Calculated properties

Crystal	Space group	Theory	E_f [eV/atom]
Zr2NbSi2	P4/mbm	r²SCAN	-0.9
K6O(AsO4)Cl	F-43m	r²SCAN	-1.7
LaAu11Ga	C2/m	r²SCAN	-0.3
RhIr8	I4/mmm	r²SCAN	0.0
Rb2B4O7	P-1	r²SCAN	-2.6
HfZrB3	Cmcm	r²SCAN	-0.9
ScPd14In	P4/mmm	r²SCAN	-0.3
AlTa4S8	P63/mmc	r²SCAN	-1.3
Cr4RhIr7	P-1	r²SCAN	-0.2
La6Au2In	Immm	r²SCAN	-0.5
Li3LaY2Se6	C2/m	r²SCAN	-2.0
As3SI7	Cm	r²SCAN+rVV10	-0.2